Simulation summary

Formula; System; Method; Remark; Result
non-crystalline InGaZnO4; "O atom (bonded to 2 Ga and 1 Zn; 2.68 Å from the defect) at interstitial H (charge -1; as H on metal; nearest metals Ga at 1.9 Å, In at 1.9 Å, Ga at 3.2 Å, Ga at 3.2 Å and Ga at 3.4 Å)"; r2SCAN; "such values missed their lab check; a learned potential made the glass; usually not the lowest form at this charge; includes a lasting rearrangement of the glass"; "¹⁷O QCC (C_Q) 4.13 MHz; asymmetry parameter of the nuclear quadrupole interaction 0.69"
amorphous In-Ga-Zn oxide (In:Ga:Zn = 5:1:3); "O atom (of a hydroxyl; neighbours Ga at 1.84 Å (which has 4 O), Zn at 2.14 Å (5 O), In at 2.28 Å (4 O); H at 1.026 Å; 1.03 Å from the defect) at interstitial H (charge -1; as a hydroxyl; nearest metals Ga at 2.4 Å, Ga at 2.6 Å, Zn at 2.6 Å, In at 2.7 Å and In at 2.8 Å)"; HSE06 on r2SCAN geometries; "such values missed their lab check; a learned potential made the glass; it may ionize in a larger cell; metals trap two of the electrons, and in HSE06 such forms are almost never as stable as charge +1; includes a lasting rearrangement of the glass"; "¹⁷O QCC (C_Q) -4.58 MHz; asymmetry parameter of the nuclear quadrupole interaction 0.39"
amorphous In-Ga-Zn oxide (In:Ga:Zn = 1:1:2); "O atom (bonded to 1 Ga and 2 Zn; 2.71 Å from the defect) at an O vacancy holding one H (charge -1; as H on metal; the missing O was bonded to 1 In, 1 Ga and 2 Zn; nearest metals In at 1.7 Å, In at 2.1 Å, Zn at 2.2 Å, Ga at 2.7 Å and Zn at 3.2 Å)"; r2SCAN; "such values missed their lab check; a learned potential made the glass; metals trap two of the electrons, and in HSE06 such forms are almost never as stable as charge +1; includes a lasting rearrangement of the glass"; "¹⁷O QCC (C_Q) 5.33 MHz; asymmetry parameter of the nuclear quadrupole interaction 0.41"
amorphous In-Ga-Zn-O (In:Ga:Zn = 1:3:6); O atom (bonded to 1 Ga and 3 Zn at 1.85 to 2.13 Å), pristine, quenched model 4; LAK on r2SCAN geometries; "such values missed their lab check; a learned potential made the glass"; ¹⁷O QCC (C_Q) 1.72 MHz
amorphous In-Ga-Zn-O (In:Ga:Zn = 5:1:6); "O atom (of a hydroxyl; neighbours In at 2.13 Å (which has 5 O), In at 2.21 Å (5 O), In at 2.47 Å (6 O); H at 1.006 Å; 1.01 Å from the defect) at an O vacancy holding two H (charge +2; as one H on metal and a hydroxyl; the missing O was bonded to 3 In; nearest metals In at 2.0 Å, In at 2.3 Å, In at 2.6 Å, In at 2.9 Å and In at 3.3 Å)"; r2SCAN; "such values missed their lab check; a learned potential made the glass; the sign means little, as η is near 1"; "¹⁷O QCC (C_Q) -3.79 MHz; asymmetry parameter of the nuclear quadrupole interaction 0.93"
amorphous ternary oxide containing indium and gallium in a mole ratio of 3 to 1; "O atom (bonded to 3 In and 1 Ga; 3.50 Å from the defect) at an O vacancy (charge +2; the missing O was bonded to 3 In; nearest metals In at 2.3 Å, In at 2.4 Å, In at 2.5 Å, In at 2.8 Å and Ga at 3.7 Å)"; HSE06 on r2SCAN geometries; "such values missed their lab check; a learned potential made the glass"; ¹⁷O QCC (C_Q) 0.68 MHz
amorphous In-Ga-Zn oxide (In:Ga:Zn = 10:1:1); "O atom (bonded to 2 In and 1 Ga; 2.67 Å from the defect) at interstitial H (charge -1; as H on metal; nearest metals In at 1.8 Å, In at 1.9 Å, Ga at 3.1 Å, Ga at 3.3 Å and In at 3.3 Å)"; LAK on r2SCAN geometries; "such values missed their lab check; a learned potential made the glass; usually not the lowest form at this charge; includes a lasting rearrangement of the glass"; ¹⁷O QCC (C_Q) 4.29 MHz
amorphous ternary oxide containing indium and zinc in a mole ratio of 1 to 3; "O atom (bonded to 4 Zn; 3.58 Å from the defect) at an O vacancy (charge 0; the missing O was bonded to 1 In and 3 Zn; nearest metals Zn at 1.7 Å, In at 1.9 Å, Zn at 2.1 Å, Zn at 2.4 Å and Zn at 3.2 Å)"; LAK on r2SCAN geometries; "such values missed their lab check; a learned potential made the glass; it may ionize in a larger cell"; ¹⁷O QCC (C_Q) 3.58 MHz
amorphous ternary oxide containing indium and gallium in a mole ratio of 1 to 5; O atom (bonded to 3 Ga at 1.85 to 1.98 Å) (the higher in coupling of 2 such), pristine, quenched model 1; LAK on r2SCAN geometries; "such values missed their lab check; a learned potential made the glass"; ¹⁷O QCC (C_Q) 5.57 MHz
amorphous ternary oxide containing gallium and zinc in a mole ratio of 1 to 1; "O atom (bonded to 2 Ga and 1 Zn; 2.73 Å from the defect) (the lower in coupling of 2 such) at an O vacancy holding two H (charge 0; as two H on metals; the missing O was bonded to 2 Ga and 2 Zn; nearest metals Ga at 1.9 Å, Zn at 2.3 Å, Zn at 2.7 Å, Zn at 3.0 Å and Ga at 3.0 Å)"; LAK on r2SCAN geometries; "such values missed their lab check; a learned potential made the glass"; ¹⁷O QCC (C_Q) -4.85 MHz
amorphous ternary oxide containing indium and zinc in a mole ratio of 5 to 1; "O atom (bonded to 2 In and 1 Zn; to 3 In and 1 Zn without the defect; 2.62 Å from the defect) at an O vacancy (charge 0; the missing O was bonded to 4 In; nearest metals In at 2.1 Å, In at 2.2 Å, In at 2.6 Å, In at 2.7 Å and Zn at 3.3 Å)"; HSE06 on r2SCAN geometries; "such values missed their lab check; a learned potential made the glass; the structure isn't a minimum in HSE06"; ¹⁷O QCC (C_Q) 3.72 MHz
amorphous In-Ga-Zn-O (In:Ga:Zn = 2:2:1); O atom (bonded to 2 In and 1 Ga at 1.82 to 2.18 Å), pristine, quenched model 1; LAK on r2SCAN geometries; "such values missed their lab check; a learned potential made the glass"; ¹⁷O QCC (C_Q) 5.69 MHz
amorphous In-Ga-Zn oxide (In:Ga:Zn = 3:1:2); O atom (bonded to 2 In and 1 Ga at 1.86 to 2.14 Å), defect-free, quenched sample 5; HSE06 on r2SCAN geometries; "such values missed their lab check; a learned potential made the glass"; ¹⁷O QCC (C_Q) 5.90 MHz
amorphous In-Ga-Zn-O (In:Ga:Zn = 4:2:3); "O atom (bonded to 2 Ga and 1 Zn; 2.55 Å from the defect) at an O vacancy holding one H (charge +1; as H on metal; the missing O was bonded to 2 In and 1 Ga; nearest metals Ga at 1.7 Å, In at 2.2 Å, In at 2.3 Å, Zn at 2.7 Å and Zn at 3.5 Å)"; HSE06 on r2SCAN geometries; "such values missed their lab check; a learned potential made the glass"; ¹⁷O QCC (C_Q) 3.75 MHz
amorphous Ga-Zn oxide (Ga:Zn = 1:5); "O atom (bonded to 4 Zn; 3.02 Å from the defect) at interstitial H (charge -1; as H on metal; nearest metals Zn at 1.6 Å, Zn at 1.7 Å, Zn at 2.2 Å, Zn at 2.8 Å and Zn at 3.2 Å)"; LAK on r2SCAN geometries; "such values missed their lab check; a learned potential made the glass; usually not the lowest form at this charge; includes a lasting rearrangement of the glass"; ¹⁷O QCC (C_Q) 3.68 MHz
amorphous In-Ga-Zn oxide (In:Ga:Zn = 2:1:3); O atom (bonded to 1 In and 3 Zn at 1.99 to 2.16 Å), defect-free, quenched sample 1; r2SCAN with semicore states; "such values missed their lab check; a learned potential made the glass"; ¹⁷O QCC (C_Q) -2.59 MHz
amorphous In-Ga-Zn-O (In:Ga:Zn = 1:3:2); O atom (bonded to 1 In, 2 Ga and 1 Zn at 1.89 to 2.36 Å), pristine, quenched model 2; LAK on r2SCAN geometries; "such values missed their lab check; a learned potential made the glass"; ¹⁷O QCC (C_Q) 3.64 MHz
amorphous ternary oxide containing indium and gallium in a mole ratio of 1 to 2; O atom (bonded to 2 In and 1 Ga at 1.93 to 2.15 Å), pristine, quenched model 1; r2SCAN; "such values missed their lab check; a learned potential made the glass"; "¹⁷O QCC (C_Q) -2.98 MHz; asymmetry parameter of the nuclear quadrupole interaction 0.52"
amorphous In-Ga-Zn-O (In:Ga:Zn = 4:1:1); "O atom (bonded to 2 In and 1 Ga; 2.85 Å from the defect) at an O vacancy holding one H (charge +1; as H on metal; the missing O was bonded to 1 In and 2 Ga; nearest metals Ga at 1.8 Å, In at 2.3 Å, Ga at 2.7 Å, In at 3.6 Å and In at 3.6 Å)"; LAK on r2SCAN geometries; "such values missed their lab check; a learned potential made the glass"; ¹⁷O QCC (C_Q) 3.23 MHz
amorphous In-Ga-Zn-O (In:Ga:Zn = 3:1:1); O atom (bonded to 3 In and 1 Zn at 1.99 to 2.33 Å), pristine, quenched model 3; HSE06 on r2SCAN geometries; "such values missed their lab check; a learned potential made the glass"; ¹⁷O QCC (C_Q) -3.24 MHz
non-crystalline In2O3; O atom (bonded to 4 In at 2.01 to 2.42 Å), pristine, quenched model 4; LAK on r2SCAN geometries; "such values missed their lab check; a learned potential made the glass"; ¹⁷O QCC (C_Q) 2.16 MHz
amorphous In-Ga-Zn-O (In:Ga:Zn = 2:3:1); O atom (bonded to 2 In, 1 Ga and 1 Zn at 1.98 to 2.27 Å), pristine, quenched model 2; r2SCAN with semicore states; "such values missed their lab check; a learned potential made the glass"; ¹⁷O QCC (C_Q) 2.12 MHz
amorphous ternary oxide containing indium and zinc in a mole ratio of 1 to 1; O atom (bonded to 3 In and 2 Zn at 2.16 to 2.40 Å), pristine, quenched model 4; HSE06 on r2SCAN geometries; "such values missed their lab check; a learned potential made the glass; the sign means little, as η is near 1"; ¹⁷O QCC (C_Q) -1.87 MHz
amorphous ternary oxide containing indium and zinc in a mole ratio of 2 to 1; O atom (bonded to 1 In and 2 Zn at 1.86 to 2.10 Å), pristine, quenched model 2; HSE06 on r2SCAN geometries; "such values missed their lab check; a learned potential made the glass"; ¹⁷O QCC (C_Q) 4.67 MHz